Simulation summary

r2SCAN predicts that MnGa (space group Pmma) has a mass density of 7.26 g/cm3, an E<sub>hull</sub> (compound itself excluded from the hull) of 56 meV per atom, a cohesive energy of the solid of 3.21 eV/atom and a density of states at the Fermi energy of 0.47 per eV per atom.

r2SCAN+U gives KNi3TeO8 (space group R-3) a mass density of 4.09 g/cm3 and an E<sub>hull</sub> (compound itself excluded from the hull) of 52 meV per atom.

PBE gives Na<sub>3</sub>OCl (space group Pm-3m) a mass density of 2.14 g/cm3, an E<sub>hull</sub> (compound itself excluded from the hull) of -4 meV per atom and a cohesive energy of the solid of 3.02 eV/atom.

r2SCAN gives tetragonal calcium tin nitride CaSnN2 (space group #122) (no spin) a mass density of 4.91 g/cm3 and a cohesive energy of the solid of 4.29 eV/atom.